We ran r2SCAN+rVV10 on the (001) face of C8H8CoN4O2S2 (space group P21/c, monoclinic) (outermost layer HO, subsurface H, from the bulk band edges) and found that its electron affinity is 4.22 eV. When the (111) face of Ca7N9NbSi2 (space group P21/m, monoclinic) (outermost layer N, subsurface 5 Ca, from the bulk band edges) is calculated with hybrid DFT (HSE06), the electron affinity is 0.44 eV. When the (100) face of CaGa2O4 (space group Pna21, orthorhombic) (outermost layer O (out of 3 O), subsurface 2 O (out of 3 O) and CaO, from the bulk band edges) is calculated with DFT (r2SCAN), the electron affinity is 3.16 eV. We ran DFT (r2SCAN) on the (0001) face of BaBi2O6 (space group P-31m, trigonal) (outermost layer half a layer of Ba, subsurface 3 O, from the bulk band edges) and found that its electron affinity is 3.40 eV. When the (11-1) face of Cs2F6MnNa (space group C2/m, monoclinic) (outermost layer Cs, subsurface F, from the bulk band edges) is calculated with r2SCAN+U, the electron affinity is 3.05 eV. When the (100) face of BS2 (space group P21/c, monoclinic) (outermost layer S, subsurface 2 S, from the bulk band edges) is calculated with r2SCAN+rVV10, the electron affinity is 3.42 eV. When the (010) face of Ag2O7S2 (space group P-1, triclinic) (outermost layer O, subsurface O, from the bulk band edges) is calculated with DFT (r2SCAN), the electron affinity is 4.37 eV. We ran r2SCAN+U on the (011) surface of Sr2InWO6 (space group P21/c) (ending in half a plane of In over O, from the bulk band edges) and found that its electron affinity is 2.07 eV. When the (10-10) face of Cu2GeS4Sr (space group P3221, trigonal) (outermost layer half a layer of S, subsurface S and Cu, from the bulk band edges) is calculated with DFT (r2SCAN), the electron affinity is 3.50 eV. We ran DFT (r2SCAN) on the (100) face of O3Pb2 (space group P21/c, monoclinic) (outermost layer Pb, subsurface O and O, from the bulk band edges) and found that its electron affinity is 4.20 eV. We ran hybrid DFT (HSE06) on the (001) face of Ag2In2SSe3 (space group C2, monoclinic) (outermost layer Ag, subsurface Se, from the bulk band edges) and found that its electron affinity is 4.82 eV. We ran hybrid DFT (HSE06) on the (011) face of AgS4YZr (space group Imma, orthorhombic) (outermost layer half a layer of Y, subsurface Ag, from the bulk band edges) and found that its electron affinity is 3.12 eV. When the (001) face of Al2O6Sr3 (space group I4/mmm, tetragonal) (outermost layer O, subsurface Sr, from the bulk band edges) is calculated with DFT (r2SCAN), the electron affinity is 1.01 eV. We ran hybrid DFT (HSE06) on the (112) face of Li4O4Pb (space group Cmcm, orthorhombic) (outermost layer Li, subsurface 2 O, from the bulk band edges) and found that its electron affinity is 3.94 eV. When the (100) face of NiSi64 (space group P-43m, cubic) (outermost layer NiSi8, subsurface 8 Si, from the bulk band edges) is calculated with hybrid DFT (HSE06), the electron affinity is 4.20 eV. We ran r2SCAN+rVV10 on the (100) surface of Cd4TeSe3 (space group P-43m) (ending in half a plane of Cd over 2 Se, from the bulk band edges) and found that its electron affinity is 4.68 eV. When the (110) face of Al2As4Ca3 (space group C2/c, monoclinic) (outermost layer As, subsurface Al, from the bulk band edges) is calculated with DFT (r2SCAN), the electron affinity is 2.54 eV. We ran DFT (r2SCAN) on the (001) surface of FeGa2Se4 (space group I-4) (ending in half a plane of Ga over 2 Se, from the bulk band edges) and found that its electron affinity is 4.59 eV. When the (10-11) face of Al8Ge3Sr14 (space group R-3, rhombohedral) (outermost layer half a layer of Sr, subsurface Al, from the bulk band edges) is calculated with DFT (r2SCAN), the electron affinity is 2.80 eV. When the (100) face of C4H10N2O10Zn (space group C2/c, monoclinic) (outermost layer O, subsurface 2 H, from the bulk band edges) is calculated with r2SCAN+rVV10, the electron affinity is 3.38 eV. When the (10-11) face of Br6CdRb4 (space group R-3c, rhombohedral) (outermost layer Br, subsurface half a layer of Rb and Rb, from the bulk band edges) is calculated with hybrid DFT (HSE06), the electron affinity is 1.74 eV. When the (100) surface of BaSrHfSnO6 (space group F-43m) (ending in HfSnO4 over BaSrO2, from the bulk band edges) is calculated with DFT (r2SCAN), the electron affinity is 0.88 eV. When the (001) face of CaFeOSe (space group Pnma, orthorhombic) (outermost layer Ca, subsurface Se, from the bulk band edges) is calculated with hybrid DFT (HSE06), the electron affinity is 1.55 eV. When the (010) surface of Y4GeO8 (space group Pnma) (ending in O over O, Y and Y2GeO4, from the bulk band edges) is calculated with hybrid DFT (HSE06), the electron affinity is 1.46 eV. We ran r2SCAN+U on the (01-12) face of O3TiV (space group R-3, rhombohedral) (outermost layer O, subsurface O and TiV, from the bulk band edges) and found that its electron affinity is 2.80 eV. We ran hybrid DFT (HSE06) on the (001) face of MnO6Sr2W (space group P21/c, monoclinic) (outermost layer 2 O, subsurface MnW, from the bulk band edges) and found that its electron affinity is 2.74 eV. When the (101) face of CCuO5Sr2 (space group I4/m, tetragonal) (outermost layer Cu2O2, subsurface O, from the bulk band edges) is calculated with DFT (r2SCAN), the electron affinity is 4.27 eV. When the (201) surface of Ag3VSe2S2 (space group Cmm2) (ending in 2 S over V, from the bulk band edges) is calculated with hybrid DFT (HSE06), the electron affinity is 4.45 eV. When the (110) face of Ca2Fe7O11 (space group C2/m, monoclinic) (outermost layer O (out of FeO2), subsurface Fe, from the bulk band edges) is calculated with DFT (r2SCAN), the electron affinity is 3.43 eV. We ran hybrid DFT (HSE06) on the (110) face of beta-Al2Ca3N4 (outermost layer Ca, subsurface N, from the bulk band edges) and found that its electron affinity is -0.14 eV. When the (001) face of CsLaO12P4 (space group P21, monoclinic) (outermost layer O (out of PO), subsurface P (out of PO) and O, from the bulk band edges) is calculated with DFT (r2SCAN), the electron affinity is 2.46 eV. When the (101) face of Cu2GaInTe4 (space group I-4, tetragonal) (outermost layer Cu, subsurface Te and Cu, from the bulk band edges) is calculated with hybrid DFT (HSE06), the electron affinity is 3.94 eV.